## Ta₂NbSb (P4₂/mmc), neutral niobium-on-tantalum antisite defect (Nb_Ta), 32-atom supercell, referenced to the pure elements
HSE06 results
remark: doubtful: it includes the strain energy of another functional's geometry
formation energy: -0.27 eV

## Pb₇SSe₄Te₂ (I4mm), neutral selenium-site vacancy (V_Se) (site 4 of 4), 28-atom supercell, referenced to the pure elements
r2SCAN results
formation energy: 2.17 eV

## NaAg₃HfS₄ (P4̄3m), neutral sodium-site vacancy (V_Na), 36-atom supercell, referenced to the pure elements
LAK results
remark: doubtful: it includes the strain energy of another functional's geometry
formation energy: 3.18 eV

## La₁₂Y₃In (P4/mmm), neutral lanthanum-site vacancy (V_La) (site 3 of 5), 32-atom supercell, referenced to the pure elements
PBEsol results
formation energy: 1.59 eV